Simulation summary

Task: estimate the PBE result for SmHg (Pm-3m).
Answer: cell volume per atom 27 Å³/atom